SnSrAg₂S₄ [I222, #23] / DFT-r2SCAN / magnetic moment 0.00 μB per atom